Simulation summary

Compound	Space group	Case	measured	Theory	Remark	Result
BBrCa2N2	R-3m, #166	-	-	DFT-r2SCAN	-	cell volume per atom 18.6 Å3/atom
CdHgS4Zn2	P-42m, #111	-	-	Hartree-Fock+SOC	-	cell volume per atom 24.5 Å3/atom
AlAu2Mg	Cm, #8	-	-	r2SCAN+SOC	-	D(E) averaged from about 0.2 eV below to about 0.2 eV above E_F 0.219 states/eV per atom; average electron speed at the Fermi level 10.72 10⁵ m/s
GaNi2Y	R-3m, #166	-	-	DFT-HSE06	-	elastic stiffness coefficient c13 58.17 GPa; elastic stiffness coefficient c33 121.3 GPa; elastic stiffness coefficient c44 31.87 GPa; Hill-averaged Poisson ratio 0.306; speed of sound (longitudinal, polycrystalline) 4.761 km s⁻¹; transverse sound velocity v_t of the polycrystalline aggregate 2.519 km s⁻¹
Ge2NbO6Sc	Amm2, #38	-	-	DFT-r2SCAN	-	density 4.627 g/cm^3; nearest-neighbor distance averaged over all atoms 1.909 angstrom; a-axis lattice constant 7.883 angstrom; b lattice parameter 5.876 angstrom; cell length c 5.874 angstrom; mean distance between the germanium site and the 3 closest atoms 2.009 angstrom
InGa2AlP4	I-4	-	-	DFT-r2SCAN	-	density 3.897 g/cm^3; nearest-neighbor distance averaged over all atoms 2.387 angstrom; a-axis lattice constant 5.575 angstrom; cell length c 11.11 angstrom; mean distance between the phosphorus site and the 4 closest atoms 2.413 angstrom
C3NbSiTa	P3m1, #156	-	-	DFT-r2SCAN	-	formation energy -0.05 eV atom⁻¹
ScAlN2	Pmmn	-	-	DFT-PBEsol	-	formation energy -1.63 eV atom⁻¹
AlNaSe2	P-3m1, #164	-	-	BEEF-vdW	-	frequency of the lowest Γ-point optical mode (negative values denote imaginary frequencies) 75.66 1/cm
Al2As2GaSb	Imm2, #44	-	-	DFT-r2SCAN	-	density 4.406 g/cm^3; nearest-neighbor distance averaged over all atoms 2.489 angstrom; a-axis lattice constant 4.126 angstrom; b lattice parameter 12.39 angstrom; cell length c 5.832 angstrom; mean distance between the antimony site and the 4 closest atoms 2.637 angstrom
Al3Pt2TiW2	P4mm, #99	-	-	r2SCAN-L	-	D(E) averaged from about 0.2 eV below to about 0.2 eV above E_F 0.464 states/eV per atom
LaSeO3F	P-1	-1.5% uniaxial strain along [001]	-	M08-SO	-	computed VBM–CBM gap 8.08 eV
orthorhombic BaSi2	-	+1% axial strain in the [001] direction	-	DFT-r2SCAN	-	frequency of the lowest Γ-point optical mode (negative values denote imaginary frequencies) 54.14 1/cm
BaSe	P6_3/mmc, #194	-	BaSe (NaCl structure, Fm-3m): smallest direct gap 3.66 eV (2 K, at X)	GW (G₀W₀@HSE06)	-	computed smallest direct gap 3.523 eV
C8PbSi7	R3m, #160	-	-	mTASK	-	conduction-band effective mass 0.50 m₀
CsF6HgY	P312, #149	+2% axial strain in the [0001] direction	-	TM	-	computed smallest direct gap 3.541 eV
W2VB4	Immm	-	-	PET-OMAD-S (machine-learned potential)	without LO-TO splitting	maximum zone-center phonon frequency (no LO-TO splitting) 911 1/cm
Hf2Se6Ti	R-3, #148	(0001)-plane biaxial strain: -1.5%	-	HSE06+D3(BJ)	-	cell volume per atom 22.0 Å3/atom
Al2BP3	I-4m2	+2.25% shear strain between [001] and [110]	-	DFT-r2SCAN	-	frequency of the lowest Γ-point optical mode (negative values denote imaginary frequencies) 135.7 1/cm; lattice thermal conductivity (κ_xx + κ_yy + κ_zz)/3 at 300 K 47.92 W/mK; phonon thermal conductivity κ_ph in the plane normal to c at 300 K 51.84 W/mK; isotopically pure lattice thermal conductivity κ_pure at 300 K, averaged over x, y and z 48.35 W/mK
Rh2SnTi	I4/mmm, #139	-	-	DFT-HSE06	-	D(E) averaged from about 0.2 eV below to about 0.2 eV above E_F 0.112 states/eV per atom
BCoFe	Ima2, #46	-	-	SCAN	-	D(E) averaged from about 0.4 eV below to about 0.4 eV above E_F 0.514 states/eV per atom; degree of spin polarisation around E_F -53.56 %; maximum local spin moment 2.540 Bohr magnetons
HfK2PbTe4	P2/m, #10	external pressure of 2 GPa	-	PET-OMAD-S (machine-learned potential)	without LO-TO splitting	maximum zone-center phonon frequency (no LO-TO splitting) 173 1/cm
Se6TeZr2	C2/m, #12	-	-	r2SCAN+rVV10	-	formation energy -1.03 eV atom⁻¹
AuSc2Zr2	I4/mmm, #139	-	-	DFT-r2SCAN	-	phonon-induced electrical resistivity parallel to the basal plane at 300 K 79.98 uOhm cm; phonon-limited resistivity along the c axis at 300 K 112.6 uOhm cm; λ_e-ph 1.362; mean free path of electrons at 300 K 1.843 nm